Calculated properties

DFT (LDA) run on In3V2 [C2/m] finished: density of states N(E) averaged over approximately EF ± 0.2 eV = 0.634 states/eV per atom
DFT-PBEsol run on NiRuHfSi2 [I-4m2] finished: density of states N(E) averaged over approximately EF ± 0.2 eV = 0.454 states/eV per atom
DFT-HSE06 run on Al4CuAg3 [P4/mmm] finished: density of states N(E) averaged over approximately EF ± 0.2 eV = 0.314 states/eV per atom
OFR2 run on Al2CuZr [P4/mmm] finished: density of states N(E) averaged over approximately EF ± 0.2 eV = 0.390 states/eV per atom, mean magnitude of the group velocity on the Fermi surface = 5.514 10⁵ m/s
vdW-DF2 run on Ag3La2Ba [P4/mmm] finished: density of states N(E) averaged over approximately EF ± 0.2 eV = 1.102 states/eV per atom
DFT-HSE06 run on Pb4CGe3 [P-4m2], +1.5% biaxial strain in the (001) plane finished: density of states N(E) averaged over approximately EF ± 0.2 eV = 0.228 states/eV per atom, strain energy Es = 3.020 meV atom⁻¹, half-trace of the in-plane stress tensor (compression negative) = 1.038 GPa
optB88-vdW run on AlGaIrCa [R3m] finished: density of states N(E) averaged over approximately EF ± 0.2 eV = 0.411 states/eV per atom, mean magnitude of the group velocity on the Fermi surface = 5.031 10⁵ m/s
DFT (LDA) run on PtBaS [P63/mmc] finished: density of states N(E) averaged over approximately EF ± 0.2 eV = 0.156 states/eV per atom
LDA (VWN) run on RhZr [Pnma] finished: density of states N(E) averaged over approximately EF ± 0.2 eV = 0.538 states/eV per atom
DFT (LDA) run on RuSc2Mg3 [P4/mmm] finished: density of states N(E) averaged over approximately EF ± 0.2 eV = 0.451 states/eV per atom
LDA (VWN)+SOC run on Ti3TaO [Pm-3m] finished: density of states N(E) averaged over approximately EF ± 0.2 eV = 0.865 states/eV per atom
DFT (LDA) run on NiCo3 [Pm-3m], at 1.5 GPa finished: density of states N(E) averaged over approximately EF ± 0.2 eV = 1.074 states/eV per atom, mean magnitude of the group velocity on the Fermi surface = 2.882 10⁵ m/s, spin polarisation near the Fermi level = -67.34 %, maximum atom-resolved spin moment = 1.593 μ_B
HISS run on InRhNiHf [F-43m], on the lattice of HfRuRhIn finished: density of states N(E) averaged over approximately EF ± 0.2 eV = 0.509 states/eV per atom, spin polarisation near the Fermi level = -16.71 %, maximum atom-resolved spin moment = 0.221 μ_B
WC run on Zr2Ag3Ge [Pmm2] finished: density of states N(E) averaged over approximately EF ± 0.2 eV = 0.397 states/eV per atom
rev-vdW-DF2 run on Pd2Pt [Cmcm], -3% uniaxial strain along [001] finished: density of states N(E) averaged over approximately EF ± 0.2 eV = 1.921 states/eV per atom, strain energy Es = 3.507 meV atom⁻¹, σ (uniaxial, tension positive) = -2.532 GPa
HISS run on Cu2PtZr [Cmcm] finished: density of states N(E) averaged over approximately EF ± 0.2 eV = 0.391 states/eV per atom